When Cl interstitial in amorphous In-Ga-Zn-O (In:Ga:Zn = 5:1:6) (at a site where it rests at charge -1 as a chloride ion, with Cl bonded to Zn at 2.32 Å, Zn at 2.38 Å, In at 2.97 Å, Fermi level at the conduction band minimum, against ½Cl2) is calculated with HSE06 (relaxed in HSE06) (remark: a learned potential made the glass; not checked against measurements; one site in one model), the formation energy in charge state -1 is -0.53 eV.